Simulation summary

When α-NaFeO2-type SrHfN2 (R-3m) (+2% biaxial strain in the (0001) plane, other dimensions held) is calculated with PBEsol, the energy relative to the unstrained structure is 13.65 meV per atom and the ⟨σ_∥⟩ (tension positive) is 7.711 GPa.

When Cs2Ga2As2O (C2/m, No. 12) (+2.25% [100]/[010] shear strain) is calculated with PBEsol, the energy relative to the unstrained structure is 0.965 meV per atom and the shear component of the stress tensor is 0.531 GPa.

When ZnHgTi2O6 (R3, No. 146) (under uniaxial strain of +1.2% in the [0001] direction) is calculated with r2SCAN, the energy relative to the unstrained structure is 0.848 meV per atom and the longitudinal stress in uniaxial tension (+) or compression (−) is 2.009 GPa.

When La2O2Se (I4/mmm, No. 139) (+1% (001) biaxial strain, out-of-plane dimension fixed) is calculated with MS1, the energy relative to the unstrained structure is 2.260 meV per atom and the ⟨σ_∥⟩ (tension positive) is 1.938 GPa.